Simulation summary

We ran HSE03 on a neutral germanium antisite on the palladium site (10-fold site) in Pd$_6$Ca$_2$Ge$_3$ [P31m] (supercell size: 33 atoms) and found that its density of states within about 0.4 eV of the Fermi energy is 0.405 states/eV per atom.